Simulation summary

1. RhPoAt (space group C2/m), sheet, 3 layers: rev-vdW-DF2 electron affinity (EA) 4.1 eV
2. Ba2Sr2P2O (space group No. 139), (1 0 0) slab, d_slab = 9.6 Å: r²SCAN average nearest-neighbor distance ⟨dNN⟩ 2.777 Å, slab thickness between the outermost nuclei 8.326 Å, closest atom–atom distance 2.432 Å
3. MnNi2 (space group No. 141), (0 0 1) slab, d_slab = 5.4 Å: r²SCAN (remark: doubtful) DOS spin polarization near EF -62.03 %
4. Cu2ZnHg3B2Se8 (space group No. 5): BEEF-vdW (remark: doubtful: it includes the strain energy of another functional's geometry) energy relative to the composition-weighted average of CuHg2BSe4 and CuZn2BSe4 in their I-4 forms -0.774 meV per atom